Within hybrid DFT (HSE06), a cobalt atom occupying an aluminum lattice site in Al3BC3 (P63cm, #185) (Wyckoff site 6c, atomic coordinates 0.35, 0, 0.89) is found to have a (+1/0) charge transition level above the VBM of 0.01 eV, a (+1/0) charge transition level below the CBM of 2.57 eV, a (0/−1) charge transition level above the VBM of 0.46 eV, a (0/−1) charge transition level below the CBM of 2.11 eV, a (−1/−2) charge transition level above the VBM of 2.30 eV and a (−1/−2) charge transition level below the CBM of 0.28 eV.

Within r²SCAN+rVV10, CuAsO3 (Pmma) is found to have a cell volume per atom of 12 Å3/atom.

Within DD-RSH-CAM, hydrogen in an interstitial position in rhombohedral LaGaO3 (R-3c, #167) is found to have a (+1/−1) charge transition level above the VBM of 4.88 eV and a (+1/−1) charge transition level below the CBM of 1.62 eV.

Within r²SCAN with HSE06 band edges, hydrogen in an interstitial position in Sr3W2O9 (C2/c, #15) is found to have an emission FWHM at 300 K for hole capture in charge state 0 of 0.68 eV.

Within r²SCAN with HSE06 band edges, Li on Mg's site in MgZn3Se4 (P-43m) (remark: further charges may be stable) is found to have a full width at half maximum of the emission band at 300 K for electron capture at charge 0 of 0.37 eV.

Lithium in an interstitial position in Sr3O(CO4) (I4/mcm, #140) (in the growth regime where the defect forms most readily) was studied in r²SCAN with HSE06 band edges (remark: further charges may be stable), where its formation energy ΔE_f with the Fermi level at the center of the bandgap equals 2.37 eV.

A self-trapped electron in C17H15N3O4S (P-1, #2) was studied in r²SCAN+rVV10, where its polaron stabilization energy equals 0.18 eV, its E_c − E_t equals 0.50 eV and its lattice distortion energy equals 0.32 eV.

Within hybrid DFT (HSE06), the oxygen self-interstitial in WO3 (P21/c, #14) (remark: further charges may be stable) is found to have a (+2/0) charge transition level above the VBM of 1.53 eV, a (+2/0) charge transition level below the CBM of 1.54 eV, a (0/−1) charge transition level above the VBM of 2.58 eV, a (0/−1) charge transition level below the CBM of 0.50 eV, a (−1/−2) charge transition level above the VBM of 2.64 eV and a (−1/−2) charge transition level below the CBM of 0.43 eV.